{"formula": "Si segregated at the Σ5 (310)[001] symmetric tilt grain boundary in bcc W", "case": "substituting for W 1.2 Å from the boundary plane, one solute atom per 0.79 nm²", "xc": "r2SCAN meta-GGA", "remark": "this method missed its lab check", "energy of the segregated solute minus that of the solute on a substitutional site in bulk W [eV]": -1.06}